DFT results

formula & space group & case & functional & remark & result \\
\hline
GaB2N2Sb & Cm & - & r2SCAN meta-GGA & - & density of states within about 0.2 eV of the Fermi level 0.213 states/eV per atom \\
1T-TaS2 & P-3m1, no. 164 & - & DFT-LDA & - & density of states within about 0.2 eV of the Fermi level 0.453 states/eV per atom; mean Fermi velocity 5.749 10⁵ m/s \\
Pb2ZrNbO6 & P4/mmm, no. 123 & pressure: 8 GPa & DFT (PBEsol) & - & density of states within about 0.2 eV of the Fermi level 0.414 states/eV per atom \\
InBNP & P-6m2, no. 187 & in the unit cell of GaBNP & rSCAN & - & density of states within about 0.2 eV of the Fermi level 0.329 states/eV per atom \\
Pb4SiIBr3 & P-43m & - & rSCAN & doubtful & density of states within about 0.2 eV of the Fermi level 0.240 states/eV per atom \\
hcp La & P63/mmc, no. 194 & (0001) biaxial strain, ε = +2% & DFT (PBE) & doubtful & density of states within about 0.2 eV of the Fermi level 2.077 states/eV per atom; energy relative to the unstrained cell 4.317 meV/atom \\
GdPtHgMg & F-43m & at 4.5 GPa & DFT (PBEsol) & - & density of states within about 0.2 eV of the Fermi level 0.583 states/eV per atom; spin polarisation near the Fermi level -3.97 %; largest spin moment on one atom 6.982 μB \\
fluorite-type CoSi2 & - & biaxially strained by +1.5% in the (001) plane, cell otherwise fixed & DFT (PBE) & - & density of states within about 0.2 eV of the Fermi level 0.365 states/eV per atom; mean Fermi velocity 7.144 10⁵ m/s; energy relative to the unstrained cell 6.542 meV/atom; mean in-plane stress, positive in tension 5.340 GPa \\
Pt2SnSi & Pmn21, no. 31 & (001) biaxial strain, ε = -1% & DFT (PBE) & - & density of states within about 0.2 eV of the Fermi level 0.275 states/eV per atom \\
Nb2ZrO6 & Immm, no. 71 & - & DFT (PBEsol) & - & density of states within about 0.2 eV of the Fermi level 1.008 states/eV per atom \\
α-Zr & - & - & r2SCAN meta-GGA & - & density of states within about 0.2 eV of the Fermi level 0.843 states/eV per atom; mean Fermi velocity 3.790 10⁵ m/s \\
NbAu & P4/nmm & on the lattice of NbW & PW91 & - & density of states within about 0.2 eV of the Fermi level 0.662 states/eV per atom \\
PdAuSn2 & P-3m1, no. 164 & uniaxial strain ε = +1% along [0001] & DFT (PBEsol) & - & density of states within about 0.2 eV of the Fermi level 0.332 states/eV per atom; mean Fermi velocity 9.953 10⁵ m/s; energy relative to the unstrained cell 0.566 meV/atom; uniaxial stress, positive in tension 1.024 GPa \\
VSnSe4 & P-3m1, no. 164 & uniaxial strain ε = -0.75% along [11-20] & DFT-LDA & - & density of states within about 0.2 eV of the Fermi level 0.444 states/eV per atom; spin polarisation near the Fermi level 66.70 %; largest spin moment on one atom 1.532 μB \\
Ag6SnBi & Pmm2, no. 25 & - & DFT (PBE) & - & density of states within about 0.2 eV of the Fermi level 0.262 states/eV per atom \\
Zn4SnSeTe4 & P4mm, no. 99 & - & DFT (PBE) & - & density of states within about 0.2 eV of the Fermi level 0.333 states/eV per atom \\